Crystal  Symmetry  Case  Method  ΔE_f [eV/atom]  lab value
PdBr2  Pnnm  -  r2SCAN+rVV10  -0.37  formation enthalpy -104 kJ/mol (PdCl2 type)
monoclinic Ni4Be3Si3  Pm, monoclinic  -  DFT-PBEsol  -0.51  -
rhombohedral K2Pb(OH)6  R-3, rhombohedral  -  r2SCAN+rVV10  -1.31  -
tetragonal CaZnIn2  I4/mcm, tetragonal  -  r2SCAN+rVV10  -0.30  -
hexagonal CsSnBi  P-6m2, hexagonal  -  r2SCAN+rVV10  -0.38  -
rhombohedral AgMnIO6  R3, rhombohedral  -  r2SCAN+U  -0.82  -
trigonal ThSnC3  P-3m1, trigonal  -  DFT-r2SCAN  -0.09  -
trigonal Li4Zn5Si3  P3m1, trigonal  -  r2SCAN+rVV10  -0.16  -
tetragonal Cs2CuHCl6  P4_2/mnm, tetragonal  -  r2SCAN+rVV10  -1.38  -
monoclinic ZnP4  P2_1/c, monoclinic  -  r2SCAN+rVV10  -0.15  -
hexagonal AgBa2PF2  P6_3/mmc, hexagonal  -  DFT-r2SCAN  -2.50  -
monoclinic KCrSnS4  P2/m, monoclinic  -  DFT-r2SCAN  -1.00  -
perovskite KMgH3  -  -  DFT-r2SCAN  -0.36  -
Ge4Ir6As4S9  Cmc21  -  DFT-r2SCAN  -0.60  -
Hg2Zn2(SO4)3  C2  no spin  r2SCAN+rVV10  -1.40  -
CsHgTeF  Cmc21  -  r2SCAN+rVV10  -1.46  -
LaGeBi  Cmcm  -  DFT-PBE  -0.72  -
tetragonal Li6CaCu  P4/mmm, tetragonal  -  DFT-r2SCAN  0.07  -
orthorhombic PbYCuSe2S  Cmcm, orthorhombic  -  DFT-r2SCAN  -1.23  -
CdS  P3m1  -  HSE06+D3  -0.68  CdS (ZnS type): formation enthalpy -162 kJ/mol
tetragonal TiNF  I4_1md, tetragonal  -  r2SCAN+D4  -2.40  -
orthorhombic BiTcO4  Cmcm, orthorhombic  -  DFT-r2SCAN  -1.51  -
hexagonal LuNiP  P-6m2, hexagonal  -  DFT-PBE  -1.19  -
Mn3RuOs  Imm2  -  DFT-r2SCAN  -0.09  -
monoclinic Li3TiSbO6  C2, monoclinic  -  DFT-r2SCAN  -2.35  -
orthorhombic CaCd2  Imma, orthorhombic  -  DFT-r2SCAN  -0.37  -
tetragonal Re2TcSi2  I4/mmm, tetragonal  -  DFT-r2SCAN  -0.32  -
orthorhombic Na5Pb2H  Immm, orthorhombic  -  DFT-r2SCAN  -0.19  -
monoclinic Mn2ZnAs2  C2/m, monoclinic  -  r2SCAN+rVV10  -0.24  -
rhombohedral TlBrO3  R3m, rhombohedral  -  DFT-r2SCAN  -0.22  TlBrO3 (phase not stated): formation enthalpy -32.6 kcal/mol, or -0.283 eV/atom (single crystal, 298 K)
hexagonal ScSe  P6_3/mmc, hexagonal  -  DFT-r2SCAN  -1.81  -
cubic Ar2BiScF6  Fm-3m, cubic  -  DFT-r2SCAN  -2.67  -